DFT results

Calculations on Mo₂OsTe₄ [P-1] with PBEsol (remark: doubtful: the gap is so narrow that the bands may be inverted) yield a me* of 0.64 m0. With PBEsol, we obtain for CoMn₂Mo₂V [C2/m] a cell volume per atom of 12.3 Å³/atom. With PBEsol, we obtain for the (11-20) surface of Hf2NiCu3Al2 [P3m1] (8.3 Å film) a workfunction of 4.57 eV. With HSE06, we obtain for the (100) surface of La2Cu2Ga [Immm] (8.6 Å film) an electronic DOS in a window of about ±0.2 eV centered on the Fermi energy of 0.580 states/eV per atom.